First-principles data

When Al8 C8 Pb1 V15 [P3m1] is calculated with rev-vdW-DF2, the density of states within about 0.4 eV of the Fermi level is 0.562 states/eV per atom.